Simulation summary

titanium orthosilicate [#65], biaxially strained by -0.5% in the (001) plane | GGA-PBE | directional harmonic mean hole mass ⟨1/mh*⟩⁻¹: 1.815 mₑ | energy relative to the unstrained structure: 0.600 meV per atom | half-trace of the in-plane stress tensor (compression negative): -2.081 GPa